Calculated properties

PbTa3S6 (P63/mcm) | r²SCAN | unscreened free-electron (Drude) plasma energy 2.29 eV | smallest principal value of unscreened ħω_p 0.68 eV | lowest plasmon energy 0.85 eV | interband transition threshold 0.38 eV | photon-energy span of the clear window above the plasmon 0.50 eV | αs (opaque sample) 68 %
MgHfP2 (R-3m) | r²SCAN | unscreened free-electron (Drude) plasma energy 2.33 eV | smallest principal value of unscreened ħω_p 2.05 eV | lowest plasmon energy 0.59 eV | photon-energy span of the clear window above the plasmon 0.61 eV | αs (opaque sample) 57 % | luminous transmittance of a 10 nm thick film 32 %
AgAu5Al2 (Immm) | r²SCAN | unscreened free-electron (Drude) plasma energy 7.06 eV | smallest principal value of unscreened ħω_p 6.66 eV | LSPR quality factor −ε′/ε″ (λ = 633 nm) 1.2 | αs (opaque sample) 24 % | luminous transmittance of a 10 nm thick film 29 % | width of the photon-energy range with hyperbolic dispersion 0.00 eV
ZrIr4Zn2Ge (P4/mmm) | r²SCAN | unscreened free-electron (Drude) plasma energy 3.82 eV | smallest principal value of unscreened ħω_p 3.58 eV | lowest plasmon energy 19.97 eV | αs (opaque sample) 45 % | luminous transmittance of a 10 nm thick film 25 % | width of the photon-energy range with hyperbolic dispersion 0.00 eV
LaNiPdSnSb (P4/nmm) | r²SCAN | unscreened free-electron (Drude) plasma energy 4.39 eV | smallest principal value of unscreened ħω_p 3.85 eV | lowest plasmon energy 14.30 eV | αs (opaque sample) 47 % | luminous transmittance of a 10 nm thick film 34 % | width of the photon-energy range with hyperbolic dispersion 0.00 eV
Cu2ZnInSe4 (I-42m) | r²SCAN | unscreened free-electron (Drude) plasma energy 2.77 eV | smallest principal value of unscreened ħω_p 2.55 eV | lowest plasmon energy 1.38 eV | photon-energy span of the clear window above the plasmon 0.44 eV | αs (opaque sample) 70 % | luminous transmittance of a 10 nm thick film 82 %
Ca2InSn2 (P4/mbm) | r²SCAN | unscreened free-electron (Drude) plasma energy 3.92 eV | smallest principal value of unscreened ħω_p 3.02 eV | lowest plasmon energy 11.95 eV | αs (opaque sample) 44 % | luminous transmittance of a 10 nm thick film 24 % | width of the photon-energy range with hyperbolic dispersion 0.17 eV
Mn2FeAl (Pmmm) | r²SCAN | unscreened free-electron (Drude) plasma energy 2.36 eV | smallest principal value of unscreened ħω_p 1.31 eV | lowest plasmon energy 17.96 eV | LSPR quality factor −ε′/ε″ (λ = 633 nm) 0.09 | αs (opaque sample) 41 % | luminous transmittance of a 10 nm thick film 22 %